Computed values

HSE06 ΔSCF on r2SCAN+rVV10 geometries predicts that a surface Al atom (bonded to 3 O, and to N of the adsorbate; 0.3 Å above the adsorbate-free surface's top heavy atom; one of 3 alike) beside intact adsorbed Zr(NEtMe)4 on clean (0001)-oriented α-Al₂O₃ surface (θ = 0.73 nm⁻²) (remark: its lab check passed, but had no case like this; its calibration, in a metal, may not carry over) has a binding energy Eb of the aluminum 2p3/2 level with respect to the vacuum level of the surface without adsorbates (calibrated to one measured line) of 77.93 eV.